Simulation summary

When an O atom (bonded to 4 In; 3.52 Å from the defect) at interstitial H (charge +1; as a hydroxyl; nearest metals Zn at 2.3 Å, Zn at 2.4 Å, In at 2.5 Å, Zn at 2.5 Å and Zn at 2.6 Å) in a-InZnO (In:Zn = 1:2) is calculated with LAK on r2SCAN geometries (remark: such values missed their lab check; a learned potential made the glass), the oxygen-17 quadrupolar coupling C_Q is 1.44 MHz.
We ran LAK on r2SCAN geometries on an O atom (bonded to 2 In and 1 Ga at 1.83 to 2.21 Å) in In-Ga-Zn oxide (amorphous, 2:3:1 metal atomic ratio) (no defects, quench #3) (remark: such values missed their lab check; a learned potential made the glass) and found that its oxygen-17 quadrupolar coupling C_Q is -3.80 MHz.
When an O atom (of a hydroxyl; neighbours Zn at 2.04 Å (which has 4 O), Zn at 2.04 Å (4 O), In at 2.26 Å (6 O); H at 0.978 Å; 0.98 Å from the defect) at interstitial H (charge -1; as a hydroxyl; nearest metals Zn at 2.6 Å, In at 2.6 Å, Ga at 2.6 Å, Zn at 2.6 Å and Ga at 2.7 Å) in In-Ga-Zn oxide (amorphous, 5:1:3 metal atomic ratio) is calculated with LAK on r2SCAN geometries (remark: such values missed their lab check; a learned potential made the glass; it may ionize in a larger cell; metals trap two of the electrons, and in HSE06 such forms are almost never as stable as charge +1; includes a lasting rearrangement of the glass), the oxygen-17 quadrupolar coupling C_Q is -5.87 MHz and the electric-field-gradient (EFG) asymmetry η is 0.44.
When an O atom (bonded to 2 Ga and 1 Zn; 2.96 Å from the defect) at an O vacancy (charge 0; the missing O was bonded to 1 Ga and 3 Zn; nearest metals Zn at 1.6 Å, Ga at 1.6 Å, Zn at 1.8 Å, Ga at 3.0 Å and Zn at 3.0 Å) in a-GaZnO (Ga:Zn = 1:1) is calculated with LAK on r2SCAN geometries (remark: such values missed their lab check; a learned potential made the glass), the oxygen-17 quadrupolar coupling C_Q is 5.90 MHz.